First-principles data

compound	symmetry	system	functional	mean atomic volume [Å³ per atom]
tetragonal KAgH2F4	I422	-	PET-MAD-S 1.6 (machine-learned potential)	12.1
Nb4MoWC2N4	Cm	-	LDA	10.4
Ca2PdSe	R-3m	-	vdW-DF2	27.7
monoclinic YSc3S6	Cm	-	PET-OMAD-S+D3(BJ) (machine-learned potential)	20.5
trigonal Si5Ge	P3m1	-	GFN1-xTB (tight binding)	22.3
tetragonal B2NSb	I-42d	-	WC	10.8
trigonal Ti3Mo2Si3C8	P3m1	-	PET-OMAD-S (machine-learned potential)	11.9
tetragonal Zr2VMoGa2	P-4m2	-	HSE06	17.3
rhombohedral Au3TaSSe3	R3m	-	PBEsol	26.6
tetragonal Pb3SnTe4	P4/mmm	-	r²SCAN-L	34.5
cubic Ba2TiSnO6	Fm-3m	-	LDA	12.9
hexagonal KAgTe	P-6m2	-	PBEsol	31.5
monoclinic Ag4AuSn	C2	-	PBEsol	17.6
rhombohedral ScInAl2N4	R3m	ε_biax = +1.5% in the (0001) plane	GAM	10.7
cubic PdNiIn2	Fm-3m	-	MACE-MPA-0 (machine-learned potential)	16.8
tetragonal BiCuSeO	P4/nmm	pressure: 12 GPa	LDA+SOC	14.9